Simulation summary

SiH2Cl2 adsorbed on the Si-terminated TaSi2(10-12) surface pre-covered by 9.2 Cl nm⁻², periodic surface cell of 1.53 square nanometres by rev-vdW-DF2 (remark: the surface itself rearranges; the layer rearranges into a lower form than its reference; it may split as it lands; may include a further rebuilding of the surface; the layer is metastable) → Cl–Si bond length in the adsorbate 2.06 Å, Si–H bond length in the adsorbate 1.48 Å